Calculated properties

- reaction intermediate for cleavage of the Cd–S bond in Cd(OH)(H2O)2-SH (CdS cluster model) by HF in aqueous solution, 3 further explicit waters, etchant at 1 mol/L, a path on which the metal first binds the new group; at this point: with the bond whole and a new group other than water on the metal: ωB97M-V/SMD//B3LYP-D4 Wiberg index of the scissile Cd–S bond to the leaving group 0.46, partial charge on the central Cd from IAO population analysis 1.47 e, IAO charge on the leaving S -0.79 e, Wiberg index of the Cd–F bond just formed 0.11
- self-trapped holes (a peroxide at charge +2) in amorphous In-Ga-Zn oxide (In:Ga:Zn = 1:1:2), on atoms within a few Å of an O site at the top of the valence band, originally bonded to Zn at 1.95 Å, Zn at 2.02 Å, In at 2.12 Å, In at 2.35 Å, Fermi level at the conduction band minimum, against the perfect film: DD-PBE0 (remark: a learned potential made the glass; not checked against measurements, and a related check on crystals missed; one site in one model) formation energy at charge +2 4.18 eV
- α-quartz SiO2(10-10) with 7.6 vicinal silanols per nm², after adsorbing 3.1 HCl per nm², reaction HCl(g) → HCl(surface, split or whole), simulation cell with a 1.31 nm² cross-section parallel to the surface: RPA@PBEsol//r2SCAN+rVV10 (remark: not checked against measurements) mean ΔE_rxn from zero up to this coverage -0.27 eV
- amorphous In-Ga-Zn-O (In:Ga:Zn = 2:1:3), Zn atom (bonded to 4 O at 1.93 to 2.27 Å), no defects, quench #6: HSE06 on r2SCAN geometries (remark: such values missed their lab check; a learned potential made the glass) ⁶⁷Zn quadrupole coupling constant (C_Q) 27.0 MHz
- the aqueous cleavage of the Sn-O bond of SnF3-OSi(OH)3 (a cluster model of a silicate of Sn) by H2O2 (keeping its O-O bond), 3 further explicit waters, etchant at 1 mol/L, a path on which the metal first binds the new group: PBE0-D3(BJ)/SMD//B3LYP-D4 (remark: this method missed its lab check; the metal has fewer neighbors than in many solids, so may react far more easily than its film; the metal may hold too few waters; ωB97M-V's barriers on metals are below measured ones; forms with a further bridge, which can be much lower, were left out) overall free-energy barrier ΔG‡ (25 °C, largest climb from the reactants or any earlier minimum) 71.0 kJ/mol, log10 of the per-bond transition state theory rate in s⁻¹ at 25 °C in 1 M etchant 0.4
- polar orthorhombic (Pca21) HfO2 with La on 12.5% of the cation sites and compensating vacancies on 3.12% of the O sites, with the dopants filling adjacent cation planes in turn, normal to the polar phase's b axis, stress-free, Hf28La4O62 cell, uniform polarization reversal with the polar and spacer layers swapping roles: HSE06 on r2SCAN+rVV10 geometries (remark: the band's highest image may be no saddle) calculated energy gap (at the transition state) 4.9 eV
- unpassivated Pt(111) surface, reaction NMe2* → MeN=CH2* + H* (ligand's decomposition on a metal; following HNMe2 → NMe2* + H), cell cross-section 1.07 nm² parallel to the surface: r2SCAN+rVV10 (remark: not checked against measurements; its electronic state is in doubt) reaction energy ΔE -0.51 eV
- OH adsorbed on the η2-phase CuAl (001) surface, Al/Cu-terminated, in the b < c < a cell setting, 1.23 nm² of surface per periodic cell: RPBE//rev-vdW-DF2 (remark: not checked against measurements; the surface itself rearranges; at best metastable in rev-vdW-DF2; lies above a mixture of thinner and denser layers in rev-vdW-DF2; may be far too high, as forms that rebuild the surface were set aside) ΔEf per adsorbate at 8.1 nm^-2 vs. H2O(g) and H2(g), mean -1.01 eV, ΔEf per adsorbate at 12.2 nm^-2 vs. H2O(g) and H2(g), mean -0.77 eV
- the reaction AlCpI* → Al(Cp)* + I* on Al-terminated Ni2Al3(10-11): rev-vdW-DF2 (remark: this method puts whole depositions too far uphill) reaction energy at infinite separation of the adsorbed species -0.22 eV
- amorphous In-Ga-Zn-O (In:Ga:Zn = 3:1:1), O atom (bonded to 3 In and 1 Ga; 3.56 Å from the defect) at interstitial H (charge +1; as a hydroxyl; nearest metals Ga at 2.4 Å, In at 2.6 Å, Ga at 2.6 Å, In at 2.9 Å and In at 2.9 Å): r²SCAN (remark: not checked against measurements; a learned potential made the glass; without the cell's charged background, about 0.2 eV higher per unit of positive charge; with the core hole its sign may differ) initial-state contribution to the O 1s binding energy shift from the average over O atoms in the defect-free film -0.14 eV, O 1s BE shift (initial state only, same atom, defective minus pristine) 0.12 eV
- intermediate of the gas-phase reaction Mo(N(CH3)2)4 + cyclo[NHSiH2NHSiH2] → Mo(NHSiH2NHSiH2N(CH3)2)(N(CH3)2)3, singlet, with both the old and the new bonds; second reactant: a molecular model of a silazane ring of two Si; surface modeled: silicon nitride: r2SCAN-D4//ωB97X-D3(BJ) (remark: not checked against measurements; a structure keeps a stray imaginary mode) relative enthalpy ΔH at 298 K (isolated reactants taken as zero) -34.7 kJ/mol
- 2H-MoS2 in P6_3/mmc, C on the S site, 2H polytype, at the measured lattice, charge -1, C3v symmetry, local vibrational mode: the 2nd highest of 2, mainly a stretch of Mo-C, degenerate: r²SCAN harmonic frequency 587 cm⁻¹, ω_harm (¹²C → ¹³C at the defect's C) 566 cm⁻¹
- W in fcc Ir (at the Σ3 (111)[1-10] coherent twin STGB), solute in place of Ir, solute density per area 1.3 nm⁻²: r2SCAN + Landauer transport (remark: this method missed its lab check on pure metals' clean boundaries; may not be converged) RA_doped − RA_clean 0.0731 fΩ m², area-specific resistance 0.171 fΩ m², electron reflection coefficient R (mean) 24.4 %, G/A (Landauer) 1.430 ×10¹⁵ S/m²
- diamond cubic Si in Fd-3m, Pt substitutional adjacent to F in an interstitial position, total magnetic moment 0 μB for q = +1 and 1 μB for q = 0, metastable configuration at q = +1: HSE (remark: such values missed their lab check) emission FWHM at 0 K for electron capture in charge state +1 0.11 eV, full width at half maximum of the emission band at 0 K for hole capture at charge 0 0.11 eV
- amorphous ternary oxide containing gallium and zinc in a mole ratio of 5 to 1, O atom (bonded to 3 Ga; 3.40 Å from the defect) at an O vacancy (charge 0; the missing O was bonded to 3 Ga; nearest metals Ga at 1.5 Å, Ga at 1.7 Å, Ga at 2.4 Å, Ga at 3.1 Å and Ga at 3.4 Å): LAK on r2SCAN geometries (remark: such values missed their lab check; a learned potential made the glass) NQCC C_Q for ¹⁷O 5.35 MHz
- cubic C in Fd-3m, H interstitial at the (111) ISF, +1 charge state, referenced to its preferred site in the bulk: PBEsol on rescaled r2SCAN geometries (VASP) (remark: not checked against measurements; a relaxation didn't converge) E_site at d = 1.0 Å from the fault center (next to 2 C) -0.185 eV